Calculated properties

| Formula | Space group | System | Theory | Average DOS within approximately ±0.2 eV of the Fermi level [states/eV per atom] |
|---|---|---|---|---|
| trigonal SnWS₄ | No. 156 | with the lattice vectors of WSnSe₄ | r2SCAN+rVV10+SOC | 0.336 |